First-principles data

We ran optB86b-vdW on r²SCAN geometries on solute Be atoms in Ni<sub>2</sub>Al<sub>3</sub> in P-3m1 (rich limits set by the pure elements or spontaneous vacancies, ignoring other compounds) (remark: the same calculation in r2SCAN missed its lab check; this route is in doubt) and found that its activation energy for Ni-vacancy-mediated diffusion at equilibrium under Ni-rich conditions, referenced to the most stable site is 5.85 eV, its equilibrium activation energy for diffusion by the Al vacancy mechanism, relative to its most stable site (Ni-rich limit) is 2.85 eV, its equilibrium activation energy for diffusion by the Ni vacancy mechanism, relative to its most stable site (Al-rich limit) is 2.80 eV and its activation energy for Al-vacancy-mediated diffusion at equilibrium under Al-rich conditions, referenced to the most stable site is 4.94 eV.
When dissolved Sn in Ni3Si in Pm-3m (rich limits set by the pure elements or spontaneous vacancies, ignoring other compounds) is calculated with r2SCAN meta-GGA (remark: this method missed its lab check; this route is in doubt), the activation energy for Ni-vacancy-mediated diffusion at equilibrium under Ni-rich conditions, referenced to the most stable site is 4.40 eV and the equilibrium activation energy for diffusion by the Ni vacancy mechanism, relative to its most stable site (Si-rich limit) is 1.71 eV.